[HSE] CsRb3Pb4Br12 [#229] (remark: doubtful: the cell and its end members may not have kept one structure): CsPbBr3–RbPbBr3 mixing energy (Pm-3m endmembers as reference) = -0.025 meV atom⁻¹